Task: estimate the HSE06 result for Li4AgCl5 (I-4).
Answer: theoretical bandgap 5.45 eV

Task: estimate the GGA-PBE result for B7O9F3 (C2).
Answer: net magnetic moment μ 0.00 μB/atom

Task: estimate the HSE06 result for NaC2O2 (Immm).
Answer: formation energy per atom -1.01 eV/atom

Q: What does r²SCAN give for the thorium oxide ThO (Fm-3m)?
A: The formation energy per atom is -2.81 eV/atom.